Calculations on the gas-phase dissociation c-C4H3F5⁺ → C4H2F5 (SMILES FC1[CH]C(F)(F)C1(F)F) + H⁺ (parent molecule: 1,1,2,2,3-pentafluorocyclobutane) with ωB97M-V//ωB97X-D3(BJ) (remark: not checked against measurements) yield a dissociation energy at 0 K of 7.40 eV.
With ωB97M-V/SMD//B3LYP-D4 with 12 explicit outer waters, we obtain for [In(C4H5NO4)(H2O)3]+ in aqueous media (octahedral, singlet, ligand bound by 1 amine N and 2 carboxyl O; ligand, in any protonation state: L-aspartate) a total intrinsic atomic orbital charge on the outer waters of 0.44 e.
With r2SCAN+rVV10, we obtain for PCl3 adsorbed on a bare TiN(100) slab (coverage 0.86 per nm², reacted: split into PCl2 (on Ti) and Cl (on Ti), 1 P-Cl bond opened) a shortest bond from adsorbate Cl to surface Ti of 2.35 Å and a shortest bond from adsorbate P to surface Ti of 2.63 Å.
Calculations on the gas-phase dissociation ZnH(NMe2) → ZnH + NMe2 with B2GP-PLYP-D3(BJ)//ωB97X-D3(BJ) (remark: not checked against measurements) yield a bond dissociation energy at 0 K of 3.01 eV.